Computed values

compound; space group; case; functional; remark; result
aminated monoclinic HfO2(001), with 3.8 bridging NH2 and 3.8 bridging OH per nm²; -; band of the antisymmetric deformation of CH3 bonded to Si (6 modes per cell) at the reacting site after the step N-H* + SiMe3(NMe2) → N-SiMe3* + HNMe2, 1.1 nm² cell; PBEsol; "such values missed their lab check in r2SCAN+rVV10; the product may have lower forms"; harmonic wavenumber (intensity-weighted mean) 1395 cm-1
bare Si(001)-2×1; -; "band of the wag of GeH2 bonded to Ge (mixed with the wag of H bonded to Ge and Si; the higher in wavenumber of 2 such; one mode per cell) at the reacting site after the step Ge2H6(g) → Ge2H5* + H* (at the two atoms of one dimer (bare Si and bare Ge)), 2.4 nm² cell"; r²SCAN+rVV10; the product may have lower forms; "harmonic wavenumber 734 cm-1; harmonic wavenumber with D in place of H 525 cm-1"
amorphous InGaZnO4 with 6.9 OH per nm²; -; loss peak (mostly the O-H stretch of hydrogen-bonded OH bonded to two Zn) in the infrared difference spectrum (after less before, reacting groups only, field normal to the surface, 20 cm-1 line width) of the step O-H* + O-SiH2(NEt2)* → (O)2SiH2* + HNEt2 (earlier: SiH2(NEt2)2 binds at O-H and loses NEt2 as HNEt2), 1.2 nm² cell; r²SCAN+rVV10; "such values missed their lab check in r2SCAN+rVV10; one small patch, and a learned potential made the glass; the product may have lower forms"; harmonic wavenumber 3651 cm-1
α-cristobalite SiO2(101) with a single-silanol density of 4.9 nm⁻²; -; band of the bend of OH bonded to Hf (2 modes per cell) at the reacting site before the step Hf-O-H* + Ti(OMe)4 → Hf-O-Ti(OMe)3* + MeOH (earlier: HfCl4 binds at O-H and loses Cl as HCl, then H2O replaces the grafted group's Cl with OH, releasing HCl (three times)), 1.6 nm² cell; PBEsol; "such values missed their lab check in r2SCAN+rVV10; less sure, as it couples to atoms that were held"; harmonic wavenumber (intensity-weighted mean) 647 cm-1
alpha-Ge; -; O–N defect pair (O_i–N_Ge), at the measured lattice, charge +1, Cs symmetry, local vibrational mode: the 4th highest of 5, shared by the defect's O and N; r²SCAN; -; "harmonic wavenumber 396 cm-1; harmonic wavenumber (¹⁸O in place of ¹⁶O at the defect's O) 392 cm-1; harmonic wavenumber (¹⁵N in place of ¹⁴N at the defect's N) 387 cm-1"
p(2×2)-O on Ir(111) at a quarter monolayer in fcc hollows; -; "band of the umbrella of CH3 bonded to Pt (the lower in wavenumber of 2 such; 2 modes per cell) at the reacting site after the step Pt(MeCp)Me3 → C9H15Pt* + H* (Pt(MeCp)Me3 dissociates at a C-H bond of the ring's methyl), 1.0 nm² cell"; PBEsol; "such values missed their lab check in r2SCAN+rVV10; the product may have lower forms"; harmonic wavenumber (intensity-weighted mean) 1184 cm-1
GaN(0001) covered by 3/4 ML OH + 1/4 ML H2O at Ga atop sites; -; "band of the torsion of OH bonded to Ga (mixed with the Ga-O stretch of OH bonded to Ga; the highest in wavenumber of 4 such; one mode per cell), 1.0 nm² cell"; PBEsol; "the slab has an unscreened polarization field; another conformer than in r2SCAN+rVV10"; harmonic wavenumber 679 cm-1
pristine Mo(110) slab; -; "band of the symmetric Mo-C stretch of C bonded to two C and two Mo (mixed with the symmetric Mo-C stretch of CH bonded to two C and two Mo; skeletal bend at CH bonded to two C and two Mo; one mode per cell) at the reacting site after the step C5H5* → C5H4* + H* (earlier: Cp is adsorbed alone), 1.1 nm² cell"; r²SCAN+rVV10; "such values missed their lab check in r2SCAN+rVV10; the product may have lower forms"; "harmonic wavenumber 402 cm-1; harmonic wavenumber with D in place of H 394 cm-1"
hydroxyl-terminated α-Al2O3(0001) (15.3 μ-OH/nm²); -; "band of the bend of OH bonded to two Al (the 2nd highest in wavenumber of 7 such; 2 modes per cell) at the reacting site before the step O-H* + (O)2MoF4* → (O)3MoF3* + HF (earlier: MoF6 binds at O-H and loses F as HF, then the grafted group loses F as HF to another O-H), 1.4 nm² cell"; PBEsol; such values missed their lab check in r2SCAN+rVV10; harmonic wavenumber (intensity-weighted mean) 956 cm-1
bare Ru(0001); -; "band of the skeletal bend at CH bonded to two C and Co (mixed with the antisymmetric Co-C stretch of CH bonded to two C and Co; 2 modes per cell) at the reacting site after the step CoCp(CO)2 → Co(C5H5)(CO)* + CO*, 1.0 nm² cell"; rev-vdW-DF2; "such values missed their lab check in r2SCAN+rVV10; the product may have lower forms"; harmonic wavenumber (intensity-weighted mean) 572 cm-1
2H-WSe2; P6_3/mmc; substitutional P on the Se site, 2H polytype, at the measured lattice, charge 0, C3v symmetry, local vibrational mode: the highest of 2, 2-fold degenerate; r²SCAN; -; "harmonic wavenumber 362 cm-1; harmonic wavenumber (from the fewer displacements used to compare functionals) 364 cm-1"
4H-SiC; -; native C interstitial complexed with substitutional vanadium on the Si site, 4H polytype, charge 0, Cs symmetry, local vibrational mode: the 3rd highest of 3, mostly of atoms other than the defect's C, in a phonon gap; r²SCAN; its lab check passed, but had no case like this; "harmonic wavenumber 665 cm-1; harmonic wavenumber (¹³C in place of ¹²C at the defect's C) 663 cm-1; harmonic wavenumber (¹³C in place of ¹²C at a C 1.35 Å from the defect's C) 653 cm-1"
β-phase Si3N4 (0001) surface with areal densities of 6.0 NH2/nm² and 6.0 NH/nm²; -; "band of the twist of NH2 bonded to Hf and Si (mixed with the rock of NH2 bonded to Hf and Si; one mode per cell) at the reacting site after the step N-Hf(NH2)(NEtMe)2* + NH3 → N-Hf(NH2)2(NEtMe)* + HNEtMe (earlier: Hf(NEtMe)4 binds at N-H and loses NEtMe as HNEtMe, then NH3 replaces the grafted group's NEtMe with NH2, releasing HNEtMe), 1.5 nm² cell"; r²SCAN+rVV10; "such values missed their lab check in r2SCAN+rVV10; the product may have lower forms"; harmonic wavenumber 915 cm-1
A-La2O3; -; O–H defect pair (O_i–H_i), charge +1, at a 6-fold site of O, C1 symmetry, local vibrational mode: the highest of 4, mainly a stretch of O-H; RPBE at r²SCAN's lattice; -; harmonic wavenumber 3412 cm-1
α-BeO; -; H–F defect pair (H_i–F_O), charge -2, Cs symmetry, local vibrational mode: the 3rd highest of 3; PBEsol at r²SCAN's lattice; -; harmonic wavenumber (104-site cell, one k-point) 1593 cm-1
zinc-blende GaAs; -; Zn–B defect pair (Zn_Ga–B_Ga), charge -1, Cs symmetry, local vibrational mode: the 2nd highest of 3; r²SCAN; -; "harmonic wavenumber 485 cm-1; harmonic wavenumber (64-site cell, one k-point) 494 cm-1; harmonic wavenumber (¹⁰B in place of ¹¹B at the defect's B) 507 cm-1"